Calculated properties

According to r²SCAN+U, dichromium pentafluoride (Cr2F5) [C2/c, #15] has a highest phonon frequency of 716 cm-1, a highest longitudinal phonon frequency at gamma of 716 cm-1, a mean phonon frequency of 303 cm-1, a Debye temperature of the mean phonon frequency of 582 K, a widest phonon gap of 0 cm-1 and a zero point energy of 56.4 meV/atom.
At the r²SCAN+U level, CoFeGe2O6 [C2/c, #15] shows a highest phonon frequency of 866 cm-1, a highest longitudinal phonon frequency at gamma of 849 cm-1, a mean phonon frequency of 381 cm-1, a Debye temperature of the mean phonon frequency of 731 K, a widest phonon gap of 97 cm-1 and a zero point energy of 70.9 meV/atom.
At the DFT-r2SCAN level, barium niobium oxide (Ba2Nb2O7) [C2/m, #12] shows a highest phonon frequency of 904 cm-1, a highest longitudinal phonon frequency at gamma of 904 cm-1, a mean phonon frequency of 315 cm-1, a Debye temperature of the mean phonon frequency of 605 K, a widest phonon gap of 300 cm-1 and a zero point energy of 58.7 meV/atom.
At the r²SCAN+U level, NaTl2MoF6 [Fm-3m] shows a highest phonon frequency of 530 cm-1, a mean phonon frequency of 193 cm-1, a Debye temperature of the mean phonon frequency of 371 K, a widest phonon gap of 167 cm-1, a zero point energy of 36.0 meV/atom and an isochoric specific heat at 298 K of 0.350 J/(g K).